[DFT-r2SCAN] TiSi (Pnma), Zn on Si's site (remark: not checked against measurements): solution energy (against bulk Zn and bulk Si) = 1.11 eV
[PBEsol on r2SCAN geometries] ZrC (Fm-3m), Fe on Zr's site, rich limits set by the pure elements or spontaneous vacancies, ignoring other compounds (remark: not checked against measurements): solution energy (Zr-rich, Fe from bulk Fe) = 4.10 eV, solution energy (C-rich, Fe from bulk Fe) = 3.13 eV
[RPBE on r2SCAN geometries] an extra Ga atom in amorphous Ta50N32O18, relaxed from the largest voids, mean over sites (remark: not checked against measurements; a learned potential made the glass): solution energy (against bulk Ga) = 1.09 eV
[DFT-r2SCAN] TiSi2 (Cmcm, no. 63), substitutional Ag on the Si site, the lowest of the inequivalent sites, rich limits set by the pure elements or spontaneous vacancies, ignoring other compounds (remark: not checked against measurements): solution energy (Ti-rich, Ag from bulk Ag) = 0.14 eV, solution energy (Si-rich, Ag from bulk Ag) = 0.85 eV
[PBEsol on r2SCAN geometries] AlOs (Pm-3m, no. 221), substitutional K on the Os site (remark: not checked against measurements): solution energy (against bulk K and bulk Os) = 5.20 eV
[RPBE on r2SCAN geometries] TaN (P-6m2, no. 187), substitutional Sb on the N site (remark: not checked against measurements): solution energy (against bulk Sb and N2) = 10.17 eV
[RPBE on rescaled r2SCAN geometries] TiB2 (P6/mmm, no. 191), F interstitial defect, most stable site, F next to 1 B and 3 Ti, F taken from F2 gas (remark: not checked against measurements): solution energy (without zero-point energy) = 4.14 eV, solution energy (with zero-point energy from r2SCAN) = 4.21 eV
[PBE0-D3(BJ) on r2SCAN+rVV10 geometries] GeS2 in the amorphous state, one CO molecule, at one cell's lowest site, centred 3.04 Å from the nearest atom of the undisturbed glass, closest contact O to S 3.13 Å (remark: not checked against measurements; a learned potential made the glass): solution energy (from the free gas, negative if bound) = -0.20 eV
[PBEsol on r2SCAN geometries] Ni2Si (Pnma), Na on Ni's site, the lowest of the inequivalent sites (remark: not checked against measurements): solution energy (against bulk Na and bulk Ni) = 2.89 eV
[RPBE on rescaled r2SCAN geometries] TaSi2 (P6_222, no. 180), H interstitial defect, most stable site, H next to 2 Si and 2 Ta, H taken from H2 gas (remark: not checked against measurements): solution energy (without zero-point energy) = 1.09 eV, solution energy (with zero-point energy from r2SCAN) = 1.16 eV
[RPBE on r2SCAN geometries] IrSi (Pnma, no. 62), substitutional In on the Si site (remark: not checked against measurements): solution energy (against bulk In and bulk Si) = 2.03 eV
[RPBE on rescaled r2SCAN geometries] WN (Pm-3m, no. 221), one Cl atom captured by the N monovacancy, Cl next to 4 W and 8 N, including the vacancy's formation, Cl taken from HCl with release of H2, removed N referred to the pure element (remark: not checked against measurements): solution energy (without zero-point energy) = 3.79 eV, solution energy (with zero-point energy from r2SCAN) = 3.81 eV
[PBEsol on rescaled r2SCAN geometries] RhSi (Pnma), C trapped at a vacancy of Si, C next to 5 Rh, including the vacancy's formation, C taken from CH4 with release of H2, removed Si referred to the pure element (remark: not checked against measurements): solution energy (without zero-point energy) = 5.58 eV, solution energy (with zero-point energy from r2SCAN) = 4.99 eV
[DFT-r2SCAN] ZrB2 (P6/mmm, no. 191), one F atom captured by the B monovacancy, F next to 3 Zr and 4 B, including the vacancy's formation, F taken from HF with release of H2, removed B referred to the pure element (remark: not checked against measurements): solution energy (without zero-point energy) = 5.33 eV, solution energy (with zero-point energy) = 5.30 eV
[PBEsol on r2SCAN geometries] Cu (Fm-3m), Y on Cu's site (remark: not checked against measurements): solution energy (against bulk Y) = 0.80 eV
[RPBE on r2SCAN geometries] Ta5N6 (P6_3/mcm, no. 193), Mo interstitial defect (remark: not checked against measurements): solution energy (against bulk Mo) = 2.90 eV